## ordered ZnTe0.8S0.2 (P3m1)
r2SCAN+rVV10 results
density ρ: 5.48 g cm⁻³
energy relative to the most stable decomposition products: 53 meV per atom
cohesive energy per atom: 2.72 eV atom⁻¹

## HoB (Cmcm)
optB86b-vdW results
density ρ: 8.37 g cm⁻³
energy relative to the most stable decomposition products: 63 meV per atom
Fermi-level density of states: 0.67 per eV per atom